First-principles data

DFT-r2SCAN gives Co3FeSi8 (#221) an elastic shear modulus of 69 GPa and an elastic modulus (E) of 185 GPa.
r²SCAN+rVV10 predicts that a (110) slab of BCuS2 (#36) has a surface energy per unit area of 0.28 J m-2.
r²SCAN+rVV10 gives Bi3Br15Sb2 (#36) a ΔHf of -0.74 eV atom⁻¹.
DFT-r2SCAN predicts that a (010) slab of AlBaGaSe4 (#23) has a surface energy per unit area of 0.25 J m-2.
DFT-r2SCAN gives a (110) slab of Ge2Ru4Y (#136) (remark: on the Ru side of (110), next to Ru) an energy barrier for dissociating gaseous N2 on the surface (r²SCAN) of 0.86 eV, a DFT-r2SCAN reaction barrier for N2 dissociation from the adsorbed molecular precursor of 1.80 eV, an energy of the N2 dissociation transition state with the r2SCAN functional of 0.86 eV and a dissociative chemisorption energy of N2 with fragments on neighbouring sites at the r²SCAN level of -0.07 eV.
RPBE gives Al2CoRu (#225) (remark: on (110)) a RPBE potential of zero charge U_PZC of -0.14 V and an EDL capacitance calculated with the RPBE functional of 17.5 μF/cm².
DFT-PBEsol gives the neutral oxygen vacancy in Ba7KNb4O24Sc4 (#215) a vacancy-induced change in total magnetic moment of 0.00 μB.
r²SCAN+rVV10 predicts that TlLaSe2 (R-3m) has a calculated minimum direct band gap of 2.52 eV.